r2SCAN run on Sn₂GeSi [No. 156] finished: atomic volume = 27.9 Å³ per atom